DFT results

| compound | system | theory | remark | result |
|---|---|---|---|---|
| bare Cu(111) surface | C atom (in CH3; bonded to 3 H, and to Cu of the surface) of the adsorbed product of the step AlMe* → Al* + Me* (earlier: AlMe3 monomer dissociates at its bond to Me, then the fragment gives Me to the face), coverage 1.14 per nm² | r²SCAN+rVV10 | the product may have lower forms | length of the C–H bond 1.09 Å; adsorbate–surface C–Cu bond length 1.91 Å; z − z(top heavy atom of the adsorbate-free surface) 3.6 Å |
| ZnO(10-10) (wurtzite), fluorinated, 11.9 F per square nanometre | C atom (bonded to H and 2 C) of intact adsorbed hexafluoroacetylacetone (enol), coverage 0.75 per nm² | r²SCAN+rVV10 | the surface is metastable, as it has a lower form; at best metastable, as a reacted form is lower; a bond of the surface opens | length of the C–H bond 1.08 Å; d_min(C–C) 1.38 Å; max. C-C bond distance 1.40 Å; z − z(top heavy atom of the adsorbate-free surface) 2.2 Å |